Cs3Rb3H3BrCl2 [Cm]
functional: r²SCAN
average nearest-neighbor distance around Cl (CN = 6): 3.382 Å
average nearest-neighbor distance around Br (CN = 6): 3.471 Å

KNa2TlCl4 [P2/m]
functional: HSE
average nearest-neighbor distance around Cl (CN = 6): 3.030 Å